Calculated properties

Compound & Space group & System & Theory & Remark & Result \\
\hline
ordered Bi2Te2Se0.5S0.5 & P2/m & - & HSE06+D3 & - & a 7.385 Å; lattice parameter b 4.262 Å; unit-cell parameter c 10.47 Å; D_calc 7.549 g/cm³; mean nearest-neighbour (NN) spacing 3.020 Å; angle β between the conventional lattice vectors a and c 103.5 deg \\
antifluorite dimagnesium carbide & - & -2.25% equibiaxial strain in (001) & PET-MAD-S 1.6 (machine-learned potential) & - & volume 12.8 A^3/atom \\
CoSnBr6 & R-3 & - & MN15 & - & maximum local spin moment 2.579 μ_B \\
ErRu2GeC & Cmcm & - & PET-OMat-S (machine-learned potential) & - & isotropic shear modulus μ (Hill approximation) 58.50 GPa; Young's modulus E in the Hill approximation 157.4 GPa; Hill-averaged Poisson ratio 0.346; longitudinal sound speed in the polycrystalline material 5.065 km/s; polycrystalline transverse sound velocity 2.459 km/s; Debye temperature from elastic wave velocities 329.4 K \\
Ni4In3Sn2Sb & P3m1 & - & OFR2 & - & electronic DOS in a window of about ±0.2 eV centered on the Fermi energy 0.376 states/eV per atom \\
ordered Sc0.25Ga0.5Al0.25N & Pm & +4.5% shear, axes [100] and [010] & GGA-PBEsol & - & electron band mass 0.28 m₀ \\
HfPtGe & Pnma & +1.5% biaxial strain in the (010) plane, other dimensions held & HSE12s & - & computed band gap 0.00 eV \\
Pb4BiSbBr2 & P-1 & - & SevenNet-l3i5 (machine-learned potential) & - & volume 34.8 A^3/atom \\
Ta3Sb4 & I4/mmm & - & PET-OMAD-S (machine-learned potential) & - & bulk modulus K 115 GPa \\
Ca2VO4 & I-42d & ISPIN = 1 & SCAN+rVV10 & - & volume 14.6 A^3/atom \\
GeBr2 & P-3m1 & - & HSE & - & computed minimum direct band gap 2.978 eV \\
Pb5GeO8 & P-1 & -1% biaxial strain in the (001) plane & LAK & doubtful & electron band mass 1.32 m₀ \\
Hf2NbB6 & P6/mmm & - & SCAN & - & electronic DOS in a window of about ±0.2 eV centered on the Fermi energy 0.197 states/eV per atom \\
BaLi2GeSSe3 & P1 & - & r²SCAN & - & volume 25.0 A^3/atom \\
Zn4HfGeO8 & C2/m & - & HSE & - & computed band gap 3.27 eV \\
ordered CdS0.5Te0.5 & Pmc21 & - & WC & - & volume 29.0 A^3/atom \\
W3Hf2Ta3C8 & P2/m & - & GGA-PBEsol & without LO-TO splitting & maximum zone-center phonon frequency (no LO-TO splitting) 706 1/cm \\
C12H8AuN5O3 & C2 & - & rVV10 & - & lowest zone-centre optic mode frequency (negative when imaginary) -27.90 1/cm \\
1T-PtSe2 & P-3m1 & - & rev-vdW-DF2 & - & electronic DOS in a window of about ±0.2 eV centered on the Fermi energy 0.280 states/eV per atom; mean Fermi velocity ⟨vF⟩ 4.246 10⁵ m/s \\
NiZn2Cu4 & R3m & - & GGA-PBEsol & - & volume 11.8 A^3/atom \\
nickel(III) sulfide & R-3m & pressurized to 4.5 GPa & MS-PBEl & - & electronic DOS in a window of about ±0.2 eV centered on the Fermi energy 0.298 states/eV per atom \\
Y2TaMoCSi2 & Cm & - & HSE12+SOC & - & computed band gap 0.00 eV \\
Mo3PtS7Te & Pm & - & optPBE-vdW & - & formation enthalpy -0.65 eV per atom \\
TaAg & P4/nmm & - & HSEsol & - & electronic DOS in a window of about ±0.2 eV centered on the Fermi energy 0.674 states/eV per atom; mean Fermi velocity ⟨vF⟩ 4.916 10⁵ m/s \\
ordered Ba0.5Sr0.5ZnSn & P-3m1 & - & MACE-MPA-0 (machine-learned potential) & - & formation enthalpy -0.52 eV per atom \\
ordered MgCu2Si0.5Ge0.5S3Se & Cm & pressurized to 5 GPa & r²SCAN & - & hole eff. mass (directional harmonic avg.) 0.612 m₀ \\
Cr3Pt4 & I4/mmm & - & LAK & - & computed band gap 0.00 eV \\
ordered CdS0.25Te0.75 & R3m & - & rMS-RPBEl & - & volume 33.3 A^3/atom \\
Ti2Co3Zn & P-3m1 & - & SevenNet-0 (machine-learned potential) & - & volume 12.6 A^3/atom \\
L10 AuCu & P4/mmm & - & vdW-DF3-opt2 & doubtful & mean Fermi velocity ⟨vF⟩ 9.517 10⁵ m/s \\
PtTe2 & P63/mmc & - & r2SCAN+D3(BJ) & - & electronic DOS in a window of about ±0.2 eV centered on the Fermi energy 0.424 states/eV per atom; energy difference ΔE with respect to the octahedral 1T phase 299.1 meV atom⁻¹ \\
TiGeSe & P4/nmm & +0.5% [100] uniaxial strain & CHGNet 0.3.0 (machine-learned potential) & - & volume 17.3 A^3/atom \\